| compound | case | theory | remark | result |
|---|---|---|---|---|
| wurtzite ZnO(10-10) face after fluorination to 11.9 F atoms per nm² | surface Zn atom (bonded to 2 F and O, and to F of the adsorbate; 1.1 Å below the adsorbate-free surface's top heavy atom) beside reacted WF6 (split into F5W (on O and Zn) and F (on Zn)), coverage 0.75 per nm² | HSE06 ΔSCF on r²SCAN+rVV10 geometries | its lab check passed, but had no case like this; the surface is metastable, as it has a lower form; other products may be lower | zinc 2p3/2 core-electron binding energy shift (ΔCEBE) from the same level in the substrate 0.44 eV |
| Si0.5Ge0.5(100)-p(2×2) (clean, asymmetric-dimer model) | Zn atom (in C2H5Zn; bonded to C, and to Ge of the surface) of reacted ZnEt2 (split into C2H5Zn (on Ge) and C2H5 (on Si)), coverage 0.82 per nm² | PBEsol ΔSCF on r²SCAN+rVV10 geometries | not checked against measurements; one random arrangement of the alloy; other products may be lower | core-level Zn 2p3/2 binding-energy shift relative to Zn bonded to 2 C in gaseous ZnEt2 -1.06 eV |